Calculated properties

When a free-standing wire, 0.79 nm across and running along [0001], of Pd₂Si (P6̄2m) (12 atoms per unit cell, composition Pd₈Si₄) is calculated with r2SCAN meta-GGA, the Fermi-level DOS per atom is 0.380 states/(eV atom).